Calculations on a Zn atom (neighbours O at 1.91, 1.92, 1.95 and 1.98 Å; nearest metal Zn at 2.81 Å; 2.4 Å from the defect) at interstitial H (charge +1; as a hydroxyl; nearest metals Zn at 2.4 Å, In at 2.5 Å, Ga at 2.5 Å, Ga at 2.5 Å and Zn at 2.6 Å) in amorphous oxide with a metal composition of In:Ga:Zn = 2:1:2 with HSE06 on r2SCAN geometries (remark: such values missed their lab check; a learned potential made the glass) yield a zinc-67 quadrupolar coupling C_Q of 17.4 MHz and a quadrupolar asymmetry parameter η$_{Q}$ of 0.89.

Calculations on the etch step *NbO + *Cl → NbOCl(g) (the Nb is an adatom, and takes Cl from the terrace) on Nb(110) + 4.9 Cl nm⁻² (terrace) (1.23 nm^2 surface supercell) with r2SCAN+rVV10 (remark: not checked against measurements) yield a ΔE$_{r}$ for forming the adsorbed products, before they desorb of -0.14 eV.